First-principles data

m-HfO2, Ru at an interstitial site (Ru_i), charge -1, spin 1/2, about C1 symmetry, nucleus: O with 3 Hf at 2.06 to 2.14 Å, 2.83 Å from the atom with the most spin | HSE (remark: this charge is never the stable one) | site-projected net spin of p character (PAW sphere): 0.015 electrons
alpha-quartz SiO2, Ag at an interstitial site (Ag_i), charge 0, spin 1/2, about C2 symmetry, nucleus: O with 2 Si at 1.63 to 1.64 Å and 1 Ag at 2.36 Å, 2.36 Å from the atom with the most spin, mean of 2 alike | HSE (remark: this charge is never the stable one) | site-projected net spin of p character (PAW sphere): 0.007 electrons